1. bare TiN(100), reaction BuNH2 → C4H10N* + H* (by N-H scission, with the H going to the surface's N; BuNH2 = butylamine), 1.16 nm² cell: r2SCAN+rVV10 final-state (FS) bond length of the new H–N bond 1.05 Å
2. one Al atom on a perfect GaS monolayer without a substrate: rev-vdW-DF2 on r2SCAN+rVV10 geometries (remark: not checked against measurements) trans-sheet penetration energy barrier measured from the as-landed position 1.62 eV
3. amorphous indium zinc oxide with an atomic In:Zn ratio of 1:2, O atom (bonded to 3 In and 1 Zn; 3.58 Å from the defect) at interstitial H (charge -1; as a hydroxyl; nearest metals Zn at 2.3 Å, Zn at 2.6 Å, Zn at 2.6 Å, Zn at 2.6 Å and Zn at 2.7 Å): r²SCAN (remark: such values missed their lab check; a learned potential made the glass; it may ionize in a larger cell; metals trap two of the electrons, and in HSE06 such forms are almost never as stable as charge +1) ¹⁷O quadrupolar coupling constant C_Q 1.63 MHz, asymmetry parameter η of the electric field gradient tensor 0.14
4. reaction CHNH2* → NH2* + CH* on Mo/Si-terminated tetragonal MoSi2(110): harmonic transition-state theory on optB88-vdW//rev-vdW-DF2 (remark: the same calculation in rev-vdW-DF2 missed its lab check on barriers) log10(k1/s⁻¹), forward step, T = 200 °C 8.9, log10(k1/s⁻¹), forward step, T = 300 °C 9.7, log10(k1/s⁻¹), forward step, T = 400 °C 10.2, log10 of the reverse rate constant in s⁻¹ at 300 °C, per site at unit coverages -3.5
5. perovskite cell of 4 SrTiO3 units with co-substitution of 1 Sr by La and 1 Ti by Al, most stable candidate in the search, (001) layer of P2 symmetry locked in plane to the SrVO3 lattice: DD-PBE0 on r2SCAN+rVV10 geometries (remark: not checked against measurements; for one orientation of the dopants) theoretical band gap Eg 3.60 eV
6. tetragonal (P42/nmc) HfO2 with Sc on 12.5% of the cation sites and F on 6.25% of the anion sites, stress-free, one quasi-random Hf28Sc4O60F4 cell: HSE06 on r2SCAN+rVV10 geometries (remark: not checked against measurements; the tetragonal cell is distorted, and is tetragonal only on average) highest occupied level relative to that of the polar Pca2_1 phase, aligned at the anions -0.02 eV, CBM position referenced to the CBM of the polar Pca21 phase, using anion alignment 0.01 eV
7. otherwise Br-terminated Si(001)-(2×1), reaction BH3(g) → BH2* + H* (dissociative adsorption) at the two atoms of one dimer (bare Si and bare Si), 2.36 nm² simulation cell: rev-vdW-DF2//r2SCAN+rVV10 (remark: r2SCAN+rVV10 missed its lab check on barriers; a higher saddle may lie on the way; the saddle covers only a later part of the step) activation barrier relative to the start of the reaction pathway 0.03 eV, relative energy of the transition state (zero = separated reactants) -2.02 eV, energy barrier of the reverse step 0.07 eV
8. amorphous HfO2 with 6.7 OH per nm², reaction HfCp(NMe2)3 → HfCp(NMe2)3* (between the inhibitors; HfCp(NMe2)3 = (cyclopentadienyl)tris(dimethylamido)hafnium) at a full inhibitor layer of 1,3-dimethylimidazol-2-ylidene (bound by IMe + H* → C5H9N2*; 0.8 per nm²), 1.19 nm² cell, gas at 10 Pa: transition-state theory on ωB97M-V//r2SCAN+rVV10 (remark: not checked against measurements; from a constrained structure, not a true saddle; one patch of a glass that a learned potential made; the product can fall back, so it assumes a further step that takes 1 s; the top may be a constrained point on the way into the layer; with estimated vibrations) log₁₀ of the net reaction rate per surface site (s⁻¹) at 150 °C, side reactions ignored 3.9, log₁₀ of the net reaction rate per surface site (s⁻¹) at 250 °C, side reactions ignored -0.3, log₁₀ of the net reaction rate per surface site (s⁻¹) at 350 °C, side reactions ignored -3.5
9. Re(0001) with a terrace F coverage of 3.8 nm⁻², etch step *ReF5 + *F → ReF6(g) (the Re is an adatom, and takes F from the terrace), in-plane supercell area: 1.05 nm2: transition-state theory on rev-vdW-DF2//r2SCAN+rVV10 (remark: not checked against measurements; a higher saddle may lie on the way; the products lie above the transition state) decimal logarithm of the rate constant for surmounting the barrier (s⁻¹) at T = 25 °C -5.2, decimal logarithm of the rate constant for surmounting the barrier (s⁻¹) at T = 250 °C 2.5, decimal logarithm of the rate constant for surmounting the barrier (s⁻¹) at T = 600 °C 6.6
10. gas-phase reaction GeBr4 → GeBr3 + Br: a collision-limit estimate on r2SCAN-D4//PBE0-D3(BJ) (remark: not checked against measurements) upper-limit estimate of log10(k∞ / s⁻¹) at T = 200 °C -13.9, upper-limit estimate of log10(k∞ / s⁻¹) at T = 300 °C -8.4, upper-limit estimate of log10(k∞ / s⁻¹) at T = 400 °C -4.5
11. Ca-doped Sr4Ti3O10 (Ruddlesden-Popper phase, 4 Sr replaced per 2 formula units), lowest arrangement found, stress-free, space group Aea2, the ideal Ruddlesden-Popper cell's axes a ≤ b: LDA (remark: the same calculation in PBEsol on the r2SCAN+rVV10 structure missed its lab check; the Ruddlesden-Popper cell can't hold tilts that may lower it) electronic contribution to the permittivity along a 5.69, ε^∞_bb 5.69, high-frequency relative permittivity parallel to the c axis 5.53
12. gas-phase dissociative ionization e⁻ + IrCp(PF3) → Ir(PF3) + Cp⁺ + 2 e⁻: PBE0-D3(BJ)//ωB97X-D3(BJ) (remark: not checked against measurements; a ground state's spin is unsure) Eth (thermochemical, 0 K) 11.53 eV
13. the gas-phase dissociative electron attachment e⁻ + CH2SiH3 → SiH3CH⁻ + H, parent molecule: silylmethyl radical: B2GP-PLYP-D3(BJ)//ωB97X-D3(BJ) (remark: not checked against measurements) Eth (thermochemical, 0 K) 3.31 eV
14. a-SiO2-coated a-InGaZnO4, O atom (bonded to 1 Si at 1.61 Å and 1 In at 2.00 Å with an angle of 132°; 1.8 Å from the defect's centre; 0.9 Å into the amorphous SiO2 from the interface) at an O vacancy with added 2 H (charge +2; 1.0 Å into the amorphous SiO2 from the interface) in a stack: PBEsol ΔSCF on HSE06 geometries (remark: atoms' shifts narrowly missed their lab check; one small model of the interface; includes a wider rearrangement of the stack; includes this model's interface dipole) ΔBE(O 1s) vs. the interior mean of defect-free amorphous InGaZnO4 1.27 eV, O 1s initial-state shift with respect to the average binding energy in the interior of the amorphous InGaZnO4 without the defect 0.30 eV, final-state term in ΔEB(O 1s), taking the interior mean of the defect-free amorphous InGaZnO4 as zero 0.97 eV
15. low-density non-crystalline InGaZnO4 (mass density 5.53 g/cm³), O atom (neighbours Ga at 1.85 Å (which has 4 O), Ga at 1.87 Å (4 O), Zn at 1.96 Å (4 O)), melt-quench model no. 4, without defects, 1 eV smearing, energy calibration from the experimental ZnO peak position: LAK with a full core hole on r2SCAN geometries (remark: not checked against measurements; a learned potential made the glass) O K-edge σ_abs at peak 1 of 2 1.04 Mb, σ_abs at O K-edge peak 2 of 2 0.59 Mb
16. H-covered Si0.5Ge0.5(001)-2×1, strained to the lattice of Si (−2.0%), reaction H* + H* → H2(g) (recombinative desorption) at the two atoms of one dimer (Ge-H and Ge-H), 2.36 nm² cell: rev-vdW-DF2//r2SCAN+rVV10 (remark: not checked against measurements; one random arrangement of the alloy; other bonds change too; the surface rearranged as it relaxed) E_rxn to fully separated products 1.01 eV, reaction energy with products still adsorbed 0.95 eV, E_des of the gaseous product 0.05 eV
17. clean NiAl(110), reaction HfCl4 → HfCl3* + Cl*, 0.92 nm² periodic slab model: optB88-vdW//r2SCAN+rVV10 (remark: not checked against measurements) reaction energy before product desorption, relative to the separated reactants -1.02 eV
18. polar orthorhombic (Pca21) Hf0.5Zr0.5O2 with Be on 3.12% of the cation sites and compensating vacancies on 1.56% of the O sites, (111) film with εxx = εyy = +2% in the film plane, one quasirandom Zr16Hf15BeO63 supercell, monodomain, index 1 for the long axis, index 3 for the polarization direction relative to fluorite: LDA (remark: not checked against measurements) piezoelectric stress constant e33 -1.07 C m⁻², piezoelectric stress constant e31 -1.26 C m⁻², piezoelectric stress constant e32 -1.29 C m⁻², piezoelectric stress constant e15 -0.07 C m⁻², piezoelectric stress constant e24 0.90 C m⁻²
19. hexagonal Ir5La (No. 191), cell and coordinates from the r²SCAN meta-GGA: r2SCAN+SOC + Boltzmann transport with a constant relaxation time (remark: the same calculation in r2SCAN missed its lab check on Hall coefficients for a constant mean free path) low-field Hall coefficient R0 for H ∥ a at T = 295 K 3.74 ×10⁻¹⁰ m³/C, low-field ordinary RH (295 K, H ∥ c) 7.23 ×10⁻¹⁰ m³/C, low-field ordinary Hall constant at 295 K, averaged over field directions (positive if hole-like) 4.91 ×10⁻¹⁰ m³/C
20. tetragonal Zn12Lu (No. 139), cell and coordinates from the r²SCAN meta-GGA: PBEsol + Boltzmann transport with a constant mean free path (remark: the same calculation in r2SCAN missed its lab check; the mean Hall coefficient's sign depends on the scattering that is assumed) low-field Hall coefficient R0 for H ∥ a at T = 295 K -0.753 ×10⁻¹⁰ m³/C, low-field ordinary RH (295 K, H ∥ c) 3.27 ×10⁻¹⁰ m³/C, low-field ordinary Hall constant at 295 K, averaged over field directions (positive if hole-like) 0.587 ×10⁻¹⁰ m³/C
21. decomposition of adsorbed star-like C4 to adsorbed CCC and an adsorbed C atom over Si-terminated NbSi2(10-12), star-C4: three bare carbon atoms around a fourth: rev-vdW-DF2 (remark: the surface itself rearranges) breaking C–C bond length in the transition state 1.94 Å, TS imaginary mode frequency with a frozen slab (absolute value) 424 cm⁻¹, net charge on the adsorbate at the saddle point (Bader partitioning) -4.69 e, ZPE difference between transition state and initial state -0.07 eV
22. cubic Ni3Al (trinickel aluminide) (No. 221), V_Ni–Cl complex, Cl uptake from HCl with H2 evolution, at a site bordered by 4 Ni and 4 Al, counting the cost of creating the vacancy by moving one Ni to its elemental phase: RPBE on rescaled r2SCAN geometries (remark: not checked against measurements; run without spin, though r2SCAN would give the crystal moments) E_sol (no ZPE) 3.26 eV, dissolution energy with r2SCAN zero-point correction 3.26 eV
23. gadolinium-doped wurtzite Al0.67Sc0.33N (16.7% of cation sites), zero stress, one Al24Sc16Gd8N48 special quasirandom structure (SQS): r2SCAN+rVV10 longitudinal wave velocity along the c axis at constant electric displacement 7.18 km/s
24. CH2CH2OH adsorbed on Rh(111): optB88-vdW//rev-vdW-DF2 (remark: the same calculation in rev-vdW-DF2 missed its lab check) formation energy taking CH4(g), H2O(g) and H2(g) as reference states 1.34 eV